BaNiInF7 in C2/c; PBE+U; theoretical k-mesh bandgap (can be wider than the actual bandgap, values under 0.1 eV given as 0): 3.50 eV